PBE0-D3(BJ)//ωB97X-D3(BJ) predicts that gaseous Mo(EtCp)(CO)2 (name: dicarbonyl(ethylcyclopentadienyl)molybdenum) (remark: not checked against measurements; a ground state's spin is unsure) has an adiabatic ionization energy (AIE) including structural rearrangement of the cation of 6.72 eV.